DFT results

Formula & Symmetry & Method & Result \\
\hline
Y2Zr4Al3N3 & C2/c & r2SCAN meta-GGA & resistivity times mean free path along worst axis 49.5 ×10⁻¹⁶ Ω m² \\
GaPd$_{5}$Y & P4/mmm, tetragonal & r2SCAN meta-GGA & resistivity times mean free path along worst axis 18.0 ×10⁻¹⁶ Ω m² \\
Bi$_{2}$Sn$_{2}$La & Cmcm, orthorhombic & r2SCAN+rVV10 & resistivity times mean free path along worst axis 21.3 ×10⁻¹⁶ Ω m² \\
Ir$_{8}$Rh$_{2}$Mn & C2/m, monoclinic & r2SCAN meta-GGA & resistivity times mean free path along worst axis 10.3 ×10⁻¹⁶ Ω m²; spin polarisation of current 20 % \\
Hf2Co3Ni & R-3m & r2SCAN meta-GGA & resistivity times mean free path along worst axis 13.9 ×10⁻¹⁶ Ω m²; spin polarisation of current 14 % \\
Sn$_{8}$MgLa$_{2}$ & P4/mmm, tetragonal & r2SCAN meta-GGA & resistivity times mean free path along worst axis 17.1 ×10⁻¹⁶ Ω m² \\
SnHfScC & P6$_{3}$mc, hexagonal & r2SCAN meta-GGA & resistivity times mean free path along worst axis 178 ×10⁻¹⁶ Ω m² \\
RhPd$_{2}$O$_{4}$ & C2/m, monoclinic & r2SCAN meta-GGA & resistivity times mean free path along worst axis 95.3 ×10⁻¹⁶ Ω m²; spin polarisation of current -93 % \\
CuTi8N4 & C2/m & r2SCAN meta-GGA & resistivity times mean free path along worst axis 39.3 ×10⁻¹⁶ Ω m² \\
PbK$_{8}$Te$_{6}$ & I-42m, tetragonal & r2SCAN+rVV10 & resistivity times mean free path along worst axis 175 ×10⁻¹⁶ Ω m² \\
SnAuAgSe$_{4}$ & Imma, orthorhombic & r2SCAN+rVV10 & resistivity times mean free path along worst axis 52.8 ×10⁻¹⁶ Ω m² \\
AgCu$_{2}$La & R-3m, rhombohedral & r2SCAN meta-GGA & resistivity times mean free path along worst axis 24.7 ×10⁻¹⁶ Ω m² \\
In$_{4}$CuRh$_{3}$ & I4/mmm, tetragonal & r2SCAN meta-GGA & resistivity times mean free path along worst axis 15.5 ×10⁻¹⁶ Ω m² \\
CaLaIn2 & P4/mmm & r2SCAN meta-GGA & resistivity times mean free path along worst axis 22.8 ×10⁻¹⁶ Ω m² \\
La6FeAs2 & P-62m & r2SCAN+rVV10 & resistivity times mean free path along worst axis 36.2 ×10⁻¹⁶ Ω m² \\
Ag3Ga2Sn & Cmcm & r2SCAN meta-GGA & resistivity times mean free path along worst axis 13.9 ×10⁻¹⁶ Ω m² \\
Ti$_{5}$ZrC$_{6}$ & C2/m, monoclinic & r2SCAN meta-GGA & resistivity times mean free path along worst axis 26.4 ×10⁻¹⁶ Ω m² \\
Ti2Al3 & P4/m & r2SCAN meta-GGA & resistivity times mean free path along worst axis 16.1 ×10⁻¹⁶ Ω m² \\
Al$_{5}$PtCe & P4/mmm, tetragonal & r2SCAN meta-GGA & resistivity times mean free path along worst axis 86.7 ×10⁻¹⁶ Ω m² \\
Ga$_{2}$Ni$_{2}$Mg & P4/mbm, tetragonal & r2SCAN meta-GGA & resistivity times mean free path along worst axis 17.9 ×10⁻¹⁶ Ω m² \\
La5ZnGa2 & I4/mcm & r2SCAN meta-GGA & resistivity times mean free path along worst axis 46.5 ×10⁻¹⁶ Ω m²; spin polarisation of current 9 % \\
Zn$_{8}$Ag$_{3}$Ca & P3m1, trigonal & r2SCAN meta-GGA & resistivity times mean free path along worst axis 21.8 ×10⁻¹⁶ Ω m² \\
Os$_{2}$Ba$_{3}$LiO$_{9}$ & P6$_{3}$/mmc, hexagonal & r2SCAN meta-GGA & resistivity times mean free path along worst axis 189 ×10⁻¹⁶ Ω m²; spin polarisation of current 100 % \\
Rh$_{6}$Ca$_{3}$As$_{5}$ & Pmmn, orthorhombic & r2SCAN meta-GGA & resistivity times mean free path along worst axis 52.1 ×10⁻¹⁶ Ω m² \\